Compound & System & Method & Remark & Thermodynamic charge-state transition energy (0/-1) from the valence band top of Si0.25Ge0.75 [eV] \\
\hline
interstitial H near the interface of SiO2 on relaxed Si0.25Ge0.75(001) & Si0.25Ge0.75, 0.4 Å from interface 1, bonding to Si: 2 at charge +1, 1 at charge -1 & HISS & one site in one model; a metastable level in HSE06; its rebonding leaves an atom further out short of a bond; the same calculation in HSE06 missed its lab check & 0.52 \\